Simulation summary

Compound, Space group, Case, Functional, Remark, ω_max(Γ) [cm⁻¹]
C22H18Cl2N2Pd, "P-1, no. 2", P = 6 GPa, r2SCAN+D3(BJ), without LO-TO splitting, 3259
Ta3Cr2, "I4/mmm, no. 139", -, SevenNet-l3i5 (machine-learned potential), without LO-TO splitting, 234
HgGa2S2Se2, "P1, no. 1", -, DFT-PBEsol, without LO-TO splitting, 340
Ba2CaAs2, Cmc21, -, PET-OMat-S (machine-learned potential), without LO-TO splitting, 211
La2Zn2SiGe, "P-6m2, no. 187", -, PET-OMat-S (machine-learned potential), without LO-TO splitting, 305
Pb3HgSe4, "P1, no. 1", -, PET-OMAD-S (machine-learned potential), without LO-TO splitting, 190
Y2TiCu6, "P6/mmm, no. 191", -, DFT-PBEsol, without LO-TO splitting, 264
Cd3SeTe2, "I4/mmm, no. 139", -, DFT-PBEsol, without LO-TO splitting, 134
SnGeO3, "Cmcm, no. 63", -, MACE-MPA-0 (machine-learned potential), without LO-TO splitting, 595
Si3CSe8, "C2, no. 5", -, vdW-DF2, without LO-TO splitting, 560
In5GaS8, "I-4, no. 82", -, MACE-MPA-0 (machine-learned potential), without LO-TO splitting, 290
NbVPt2, P4/mmm, -, PET-OMat-S (machine-learned potential), without LO-TO splitting, 281